First-principles data

* IrPS (Pmn2_1), temperature: 600: self-consistent phonons (a learned potential corrected by PBEsol, on DFT's structure as the potential relaxed it when warm) static frequency of the softest superlattice mode at 600 K from SCPH using an interatomic potential corrected to PBEsol 67 cm^-1, static frequency of the softest cell-doubling phonon at 600 K (SCPH, PBEsol-corrected potential) 76 cm^-1, static SCPH frequency of the lowest Γ-point optical mode at 600 K with a PBEsol-corrected potential 128 cm^-1, anharmonicity score σ^A at T = 600 K from SCPH using an ML potential corrected to PBEsol 0.18, volume per atom at 600 K (SCPH, PBEsol-corrected ML potential) 15.54 Å³ per atom, SCPH phonon free energy at 600 K using a machine-learned potential corrected to PBEsol -62.7 meV/atom